DFT results

Task: estimate the PBE0 result for layered LiCoO₂ (space group R3̄m).
Answer: highest phonon at Γ with LO-TO splitting 740 cm⁻¹

Q: What does rVV10 give for MgFe2O4 (space group Imma) (remark: the same as without the splitting, since it is a metal in rVV10)?
A: The highest phonon at Γ with LO-TO splitting is 607 cm⁻¹.

Q: What does rVV10 give for Cs₂SnI₆ double perovskite (remark: the same as without the splitting, since it is a metal in rVV10)?
A: The highest phonon at Γ with LO-TO splitting is 144 cm⁻¹.

As measured, GaP (F-43m) has a zone-centre LO phonon of 403 cm⁻¹ (300 K, Raman).
Q: What does revPBE give for zinc-blende GaP (space group F-43m)?
A: The highest phonon at Γ with LO-TO splitting is 375 cm⁻¹ and the LO phonon at Γ is 375 cm⁻¹.